Compound & Symmetry & System & experimental value & Method & Remark & Electron affinity [eV] \\
\hline
lanthanum oxide & #167 & (0001) face, 7.7 Å film & La2O3 (P-3m1): electron affinity = 1.9 eV & HSE & - & 0.74 \\
titanium orthosilicate & #186 & (10$\bar{1}$0) face, 4.8 Å film & - & r²SCAN & - & 5.31 \\
RbNaCdO$_{2}$ & #15 & (001) face, 9.6 Å film & - & HSE & - & 1.64 \\
CuGe$_{2}$P$_{3}$ & #44 & (100) face, 7.6 Å film & - & HSE & - & 4.98 \\
Cs$_{2}$PdTe$_{2}$ & #71 & (100) face, 4.1 Å film & - & r²SCAN+rVV10 & - & 3.11 \\
PbSnSSe & #8 & (010) face, 8.5 Å film & - & HISS & - & 4.01 \\
Ca$_{2}$CdAsBi & #36 & (100) face, 4.5 Å film & - & HSE & - & 3.34 \\
Ag$_{2}$InGaTe$_{4}$ & #121 & (100) face, 12.5 Å film & - & HSE & - & 3.81 \\
SrPb2O2Cl2 & C2/m & sheet, 2 layers & - & rVV10 & - & 3.60 \\
CdAl4Sb4S & R3m & (11-20) surface, 6.5 Å film & - & GGA-PBEsol & - & 4.79 \\
cesium tribromide & #62 & (001) face, 14.3 Å film & - & WC & - & 4.16 \\
strontium hexafluorotitanate & #166 & (11$\bar{2}$0) face, 10.7 Å film & - & HISS & - & 4.38 \\
SnI$_{2}$O$_{6}$F$_{2}$ & #4 & ultrathin sheet, 1 layer & - & optB88-vdW & - & 4.53 \\
ZrSnS4 & P21 & (100) surface, 6.2 Å film & - & r²SCAN+D3(BJ)-ATM & - & 5.09 \\
Al$_{2}$AsSb & #26 & (010) face, 21.7 Å film & - & r²SCAN & - & 3.96 \\
MgY$_{2}$F$_{8}$ & #12 & (001) face, 4.3 Å film & - & HSE & - & 1.60 \\
Cs$_{3}$AgF$_{4}$ & #71 & (100) face, 10.1 Å film & - & GGA-PBEsol & - & 1.61 \\
CsVI3 & P63/mmc & (10-10) surface, 6.9 Å film & - & HSE12 & not the ground state & 1.36 \\
CsLaSTe & R3m & (11-20) surface, 8.9 Å film & - & HSE & - & 1.81 \\
β-barium hexafluorozirconate & - & (110) face, 6.3 Å film & - & BEEF-vdW & - & 2.08 \\
TiGeO$_{4}$ & #12 & (110) face, 3.5 Å film & - & HISS & - & 4.08 \\
UCdO4 & Cmmm & (010) surface, 3.5 Å film & - & r²SCAN & - & 4.62 \\
In2GaAlTe4 & I-42m & (100) surface, 16.6 Å film & - & GGA-PBEsol & doubtful: the cells may differ in a second way, such as a distortion that only some of them made, so their differences needn't come from the stated change & 4.65 \\
YGe$_{2}$NbO$_{6}$ & #38 & (010) face, 6.2 Å film & - & SOGGA & - & 3.37 \\